compound	symmetry	case	theory	lattice thermal conductivity κL of an individual 100 nm crystallite along the a axis [W/mK]	κL along b in a single 100 nm grain [W/mK]	intragrain lattice thermal conductivity along c for a grain size of 100 nm [W/mK]
CsGa3Se2O6F6	P6_3mc	at 600 kelvin	r²SCAN	1.5	1.5	0.59